DFT results

formula & symmetry & case & functional & remark & result \\
\hline
BaRh$_{2}$Si$_{9}$ & C2/c, #15 & - & HSE & k-mesh untested & lattice thermal conductivity along the a axis at 300 K from the Boltzmann transport equation with HSE06 6.72 W m⁻¹ K⁻¹; lattice thermal conductivity along the b axis at 300 K from the Boltzmann transport equation with HSE06 4.03 W m⁻¹ K⁻¹; HSE06 lattice thermal conductivity κ$_{lat}$ in the c direction at 300 K from the phonon Boltzmann equation 7.35 W m⁻¹ K⁻¹; isotopically pure mean κ$_{L}$ at 300 K (HSE06, BTE) 6.08 W m⁻¹ K⁻¹; lattice thermal conductivity along the most conductive direction at 300 K from the Boltzmann transport equation with HSE06 7.46 W m⁻¹ K⁻¹ \\
spinel CdMn$_{2}$O$_{4}$ & - & gap: G0W0, wavelength: 248, period: 100, width: 30, height: 150 & Meep, on r²SCAN with the gap of VASP's G0W0 from r²SCAN & - & wire-grid polarizer extinction ratio at 248 nm 16.9 dB; WGP transmission T (λ = 248 nm) 56 % \\